DFT results

## Lu3NaO12Rb4Ta2 (space group P2_1, #4)
r²SCANh results
remark: without LO-TO splitting
highest Γ-point phonon frequency: 721 cm-1

## Ni20P6Ti3 (space group Fm-3m, #225)
DFT (r2SCAN) results
bulk modulus B0: 214 GPa